When a surface Rh atom (bonded to H and 9 Rh, and to C of the adsorbate; 0.1 Å above the adsorbate-free surface's top heavy atom; one of 2 alike) beside intact adsorbed Ru(EtCp)2 on pristine rhodium (111) substrate (coverage 1.01 × 10¹⁴ cm⁻²) is calculated with r2SCAN+rVV10 (remark: partly dissociated, with a bond stretched by over 18%), the bond length Rh-H is 1.97 Å, the shortest bond length Rh-Rh is 2.68 Å, the longest bond length Rh-Rh is 2.72 Å and the bond length Rh-C (to the adsorbate) is 2.33 Å.